Computed values

ScZr2InN (space group P4/mmm) by DFT (r2SCAN) => mean Bader charge (Sc) 1.44 e, mean Bader charge (Zr) 1.21 e, mean Bader charge (In) -1.78 e, mean Bader charge (N) -2.08 e
CaAc2VO6 (space group P21/c) by r²SCAN+U => electron density of states mass 4.2 m_e, effective density of conduction states at 300 K 2.1e+20 per cm³, distance to the next conduction band of its spin 0.01 eV, hole mass 10 m_e, hole density of states mass 9.4 m_e, effective density of valence states at 300 K 7.2e+20 per cm³
C13H8N3O7Re (space group P-1) by r²SCAN+rVV10 => calculated least direct gap with spin-orbit coupling 1.82 eV
Ta4VMo5 (space group P4/mmm) by DFT (r2SCAN) => field gradient Vzz (V) -0.78 ×10²¹ V/m², field gradient's asymmetry (V) 0.00, quadrupole coupling size (V) 0.986 MHz, highest NQR line (V) 0.211 MHz
C15H10ClN3O5 (space group P-1) by hybrid DFT (HSE06) => calculated band gap 2.09 eV
Na2Sr(CO3)2 (space group R-3) by DFT (r2SCAN) => hole mass (in the ab plane) 5.6 m_e, hole mass (along c) 11 m_e
Cs2Ag2VTe4 (space group C222) by r²SCAN+rVV10 => magnetisation 0.037 T, spin polarisation at Fermi level 100 %
Sr2PtAu3Al4 (space group P-4m2) by DFT (r2SCAN) => resistivity times mean free path along worst axis 29.1 ×10⁻¹⁶ Ω m²
Zr3GeP (space group Cmcm) by DFT (r2SCAN) => field gradient Vzz (Ge) -5.21 ×10²¹ V/m², field gradient's asymmetry (Ge) 0.83, quadrupole coupling size (Ge) 24.7 MHz, highest NQR line (Ge) 3.87 MHz, field gradient Vzz (P) -1.80 ×10²¹ V/m², field gradient's asymmetry (P) 0.52
YGaSi (space group P3m1) by DFT (r2SCAN) => elastic constant (C11) 185 GPa, elastic constant (C12) 77.2 GPa, elastic constant (C13) 56.3 GPa, elastic constant (C33) 65.2 GPa, elastic constant (C44) 69.0 GPa, elastic constant (C14) -8.4 GPa
SrLaCoRuO6 (space group Pc) by r²SCAN+U shifted to the HSE06 gap => calculated onset above band gap 0.15 eV, onset of direct absorption at 10 per μm 2.48 eV, direct absorption at 589 nm 0.00 per μm, efficiency of an ideal solar cell 0.5 μm thick by direct absorption 14.8 %
TiNbSnC (space group P63mc) by DFT (r2SCAN) => interband ε2 (0.5 eV) 35, interband ε2 (0.75 eV) 52, interband ε2 (1 eV) 35, interband ε2 (1.25 eV) 20, interband ε2 (1.5 eV) 17, interband ε2 (2 eV) 14